First-principles data

Li2Ag2SO (Immm) | HSE06 (remark: doubtful: it includes the strain energy of another functional's geometry) | ΔH_mix relative to LiAgO (I4/mmm) and LiAgS (I4/mmm) 18.16 meV per atom